First-principles data

gaseous ZnCl(hmds), name: (bis(trimethylsilyl)amido)chlorozinc
functional: ωB97M-V without VV10//ωB97X-D3(BJ)
remark: not checked against measurements
mean static electronic polarizability: 24.7 Å³

gaseous SiMe2(OH)2, name: dihydroxydimethylsilane
functional: ωB97M-V without VV10//ωB97X-D3(BJ)
remark: not checked against measurements
mean static electronic polarizability: 8.72 Å³

gaseous MoBr2(CO)2, name: dibromodicarbonylmolybdenum
functional: ωB97M-V without VV10//ωB97X-D3(BJ)
remark: not checked against measurements
mean static electronic polarizability: 17.6 Å³

gaseous WO(OH)2, name: dihydroxooxotungsten
functional: ωB97M-V without VV10//ωB97X-D3(BJ)
remark: not checked against measurements
mean static electronic polarizability: 8.21 Å³

gaseous Mo(C2H4)(CO), name: carbonyl(ethylene)molybdenum
functional: ωB97M-V without VV10//ωB97X-D3(BJ)
remark: not checked against measurements; a ground state's spin is unsure
mean static electronic polarizability: 16.2 Å³

gaseous SeO2F2, name: difluorodioxoselenium
functional: ωB97M-V without VV10//ωB97X-D3(BJ)
remark: not checked against measurements
mean static electronic polarizability: 5.29 Å³

gaseous MnBr(CO)4, name: bromotetracarbonylmanganese
functional: ωB97M-V without VV10//ωB97X-D3(BJ)
remark: not checked against measurements
mean static electronic polarizability: 16.4 Å³

gaseous Si(OMe), name: methoxosilicon
functional: ωB97M-V without VV10//ωB97X-D3(BJ)
remark: not checked against measurements
mean static electronic polarizability: 8.43 Å³

gaseous MoOCl(NEt2), name: chloro(diethylamido)oxomolybdenum
functional: ωB97M-V without VV10//ωB97X-D3(BJ)
remark: not checked against measurements; a ground state's spin is unsure
mean static electronic polarizability: 17.4 Å³

gaseous MoHF4, name: tetrafluorohydridomolybdenum
functional: ωB97M-V without VV10//ωB97X-D3(BJ)
remark: not checked against measurements
mean static electronic polarizability: 6.43 Å³

gaseous RhI4, name: rhodium tetraiodide
functional: ωB97M-V without VV10//ωB97X-D3(BJ)
remark: not checked against measurements
mean static electronic polarizability: 30.0 Å³

gaseous In(OEt)3, name: triethoxoindium
functional: ωB97M-V without VV10//ωB97X-D3(BJ)
remark: not checked against measurements
mean static electronic polarizability: 18.2 Å³

gaseous WO2, name: tungsten dioxide
functional: ωB97M-V without VV10//ωB97X-D3(BJ)
remark: not checked against measurements; spin-contaminated
mean static electronic polarizability: 8.46 Å³

gaseous W(CO)4(PH3), name: tetracarbonyl(phosphine)tungsten
functional: ωB97M-V without VV10//ωB97X-D3(BJ)
remark: not checked against measurements
mean static electronic polarizability: 21.5 Å³

gaseous Ir(OH), name: hydroxoiridium
functional: ωB97M-V without VV10//ωB97X-D3(BJ)
remark: not checked against measurements
mean static electronic polarizability: 7.30 Å³

gaseous AsO2I, name: iododioxoarsenic
functional: ωB97M-V without VV10//ωB97X-D3(BJ)
remark: not checked against measurements
mean static electronic polarizability: 10.4 Å³

gaseous Mn(OH)(CO)3, name: tricarbonyl(hydroxo)manganese
functional: ωB97M-V without VV10//ωB97X-D3(BJ)
remark: not checked against measurements
mean static electronic polarizability: 11.6 Å³

gaseous O2, name: oxygen
functional: ωB97M-V without VV10//ωB97X-D3(BJ)
remark: not checked against measurements
mean static electronic polarizability: 1.56 Å³

gaseous AlMe2(NCO), name: (isocyanato)dimethylaluminium
functional: ωB97M-V without VV10//ωB97X-D3(BJ)
remark: not checked against measurements
mean static electronic polarizability: 10.7 Å³

gaseous SiH(OH), name: hydrido(hydroxo)silicon
functional: ωB97M-V without VV10//ωB97X-D3(BJ)
remark: not checked against measurements
mean static electronic polarizability: 5.63 Å³

gaseous SiF2(NCO), name: difluoro(isocyanato)silicon
functional: ωB97M-V without VV10//ωB97X-D3(BJ)
remark: not checked against measurements
mean static electronic polarizability: 7.13 Å³

gaseous Mo(N2), name: (dinitrogen)molybdenum
functional: ωB97M-V without VV10//ωB97X-D3(BJ)
remark: not checked against measurements
mean static electronic polarizability: 14.7 Å³

gaseous InH2(NEt2), name: (diethylamido)dihydridoindium
functional: ωB97M-V without VV10//ωB97X-D3(BJ)
remark: not checked against measurements
mean static electronic polarizability: 14.9 Å³

gaseous YCp3, name: tris(cyclopentadienyl)yttrium
functional: ωB97M-V without VV10//ωB97X-D3(BJ)
remark: not checked against measurements
mean static electronic polarizability: 27.9 Å³

gaseous GeH(OMe), name: hydrido(methoxo)germanium
functional: ωB97M-V without VV10//ωB97X-D3(BJ)
remark: not checked against measurements
mean static electronic polarizability: 7.69 Å³

gaseous GeF3Cl, name: chlorotrifluorogermane
functional: ωB97M-V without VV10//ωB97X-D3(BJ)
remark: not checked against measurements
mean static electronic polarizability: 6.10 Å³

gaseous Co(SiH3)(CO), name: carbonyl(silyl)cobalt
functional: ωB97M-V without VV10//ωB97X-D3(BJ)
remark: not checked against measurements
mean static electronic polarizability: 11.9 Å³

gaseous C2F5I, name: pentafluoroiodoethane
functional: ωB97M-V without VV10//ωB97X-D3(BJ)
remark: not checked against measurements
mean static electronic polarizability: 9.48 Å³

gaseous Fe(allyl)2, name: bis(allyl)iron
functional: ωB97M-V without VV10//ωB97X-D3(BJ)
remark: not checked against measurements
mean static electronic polarizability: 15.2 Å³

gaseous Te(NMe2)2, name: bis(dimethylamido)tellurium
functional: ωB97M-V without VV10//ωB97X-D3(BJ)
remark: not checked against measurements
mean static electronic polarizability: 16.2 Å³

gaseous Mo(acac)2, name: bis(acetylacetonato)molybdenum
functional: ωB97M-V without VV10//ωB97X-D3(BJ)
remark: not checked against measurements
mean static electronic polarizability: 28.0 Å³

gaseous SbH2(NHMe), name: dihydrido(methylamido)antimony
functional: ωB97M-V without VV10//ωB97X-D3(BJ)
remark: not checked against measurements
mean static electronic polarizability: 9.82 Å³